Computed values

a 3-atom Au cluster on bare CoSi2(111), ending in a Si-Co-Si trilayer, lowest flat-lying form
functional: r²SCAN+rVV10
smallest Au-Au separation within the cluster: 2.81 angstrom
distance to the nearest surface Si atom: 2.45 angstrom
net Bader charge of the cluster: -1.21 e
total Hirshfeld spin moment of the cluster: 0.0 Bohr magnetons
E_adh (vs. isolated cluster at its as-adsorbed geometry, positive if bound): 8.14 eV

adsorbed gold cluster of 2 atoms on clean RuAl(110), lowest flat-lying form
functional: DFT (PBEsol)
smallest Au-Au separation within the cluster: 2.83 angstrom
distance to the nearest surface Al atom: 2.56 angstrom
net Bader charge of the cluster: -0.93 e
total Hirshfeld spin moment of the cluster: 0.0 Bohr magnetons
E_adh (vs. isolated cluster at its as-adsorbed geometry, positive if bound): 5.31 eV